Calculated properties

The (001) surface plane of Ba5P4 in Pnma (t_film = 8.4 Å) was studied in DFT (PBE), where its IP equals 2.1 eV. An isolated sheet of ordered InTe0.75S0.25 was studied in LAK (remark: doubtful), where its IP equals 5.7 eV. Within DFT (r2SCAN), a sheet of HfSSe in C2/m (1 layer) is found to have an IP of 6.0 eV. The (11-20) surface plane of scandium aluminate (ScAlO3) in R3c (t_film = 7.6 Å) was studied in DFT (PBEsol), where its IP equals 6.6 eV. The (11-20) surface of CdZnSeTe in R3m (8.6 Å film) was studied in WC, where its IP equals 5.5 eV. Within DFT (PBEsol), the (001) surface plane of moganite (silica) (t_film = 10.3 Å) is found to have an IP of 6.7 eV. In experiments on SiO2 (amorphous), the ionisation energy is 9.4 eV. Within DFT (PBEsol), the (10-10) surface of In6P3SbAs2 in P31m (6.4 Å film) is found to have an IP of 5.2 eV. An isolated sheet of AgP2SbSe6 in C2 (thickness 1 layer) was studied in r²SCAN+D3(BJ), where its IP equals 5.6 eV. A (100)-oriented slab of sodium zinc antimonide (NaZnSb) (≈9-Å-thick layer) was studied in DFT (LDA), where its IP equals 3.7 eV. An isolated sheet of ordered SbSBr0.5I0.5 in Pmn21 (thickness 1 layer) was studied in PBEsol+D3, where its IP equals 5.7 eV. The (110) surface plane of LiGe2N3 in Cmc21 (t_film = 14.3 Å) was studied in HSE06+D3(BJ), where its IP equals 6.5 eV. Within DFT (PBEsol), the (11-20) surface plane of ordered Al0.5In0.5N in R3m (t_film = 4.9 Å) is found to have an IP of 5.0 eV.